First-principles data

Crystal, Symmetry, System, Theory, Result
tetragonal Ru6CoNi3, "P4mm, #99", ε_biax = -3.6% in the (001) plane, PET-OMat-S (machine-learned potential), energy relative to the unstrained structure 39.65 meV/atom; mean in-plane stress σ_∥ (positive = tensile) -15.21 GPa
rhombohedral HfZr2Co9, "R-3m, #166", ε_biax = -2% in the (0001) plane, MACE-MPA-0 (machine-learned potential), energy relative to the unstrained structure 10.55 meV/atom; mean in-plane stress σ_∥ (positive = tensile) -6.588 GPa
CrMnPt6, P4/mmm, +1% biaxial strain in the (110) plane, SevenNet-0 (machine-learned potential), energy relative to the unstrained structure 2.215 meV/atom; mean in-plane stress σ_∥ (positive = tensile) 2.365 GPa
cubic NbCoCu4, "F-43m, #216", ε_biax = +1.5% in the (001) plane, PBEsol, energy relative to the unstrained structure 5.524 meV/atom; mean in-plane stress σ_∥ (positive = tensile) 4.745 GPa
rhombohedral La5Y3Sb8, "R-3m, #166", ε_biax = +0.75% in the (0001) plane, PBEsol, energy relative to the unstrained structure 0.737 meV/atom; mean in-plane stress σ_∥ (positive = tensile) 0.578 GPa
monoclinic VAu4, "C2/m, #12", ε_biax = +2% in the (100) plane, MACE-MPA-0 (machine-learned potential), energy relative to the unstrained structure 5.569 meV/atom; mean in-plane stress σ_∥ (positive = tensile) 2.459 GPa
hexagonal graphite (carbon), -, "+1.5% [1-100] uniaxial strain, lateral dimensions fixed", rVV10, energy relative to the unstrained structure 6.230 meV/atom; tension-positive uniaxial stress 15.08 GPa
tetragonal lead dioxide (PbO2), "I41/amd, #141", "+3% (100) biaxial strain, out-of-plane dimension fixed", MACE-MPA-0 (machine-learned potential), energy relative to the unstrained structure 14.87 meV/atom; mean in-plane stress σ_∥ (positive = tensile) 4.264 GPa
Y3Sc3RhPbSi, P-6, -3.6% biaxial strain in the (0001) plane, r2SCAN, energy relative to the unstrained structure 20.73 meV/atom; mean in-plane stress σ_∥ (positive = tensile) -3.706 GPa
Ga4SbAs3, Cm, +3% uniaxial strain along [001], r2SCAN, energy relative to the unstrained structure 7.357 meV/atom; tension-positive uniaxial stress 3.171 GPa
Ti3GaC, Pm-3m, -1.5% biaxial strain in the (001) plane, PET-OMat-S (machine-learned potential), energy relative to the unstrained structure 7.033 meV/atom; mean in-plane stress σ_∥ (positive = tensile) -5.330 GPa
monoclinic In3Ga3PSb5, "Pm, #6", "+2.4% [001] uniaxial strain, lateral dimensions fixed", PET-MAD-S 1.6 (machine-learned potential), energy relative to the unstrained structure 4.984 meV/atom; tension-positive uniaxial stress 2.161 GPa